Calculated properties

We ran MACE-MPA-0 (machine-learned potential) on Al1 Co1 Ni1 Ru1 (space group I-4m2, No. 119) and found that its shear modulus (Hill average) is 57.94 GPa, its Young's modulus (Hill average) is 157.8 GPa, its elastic constant C11 is 233.5 GPa, its elastic constant C12 is 185.4 GPa, its elastic constant C13 is 162.9 GPa and its elastic constant C33 is 223.5 GPa.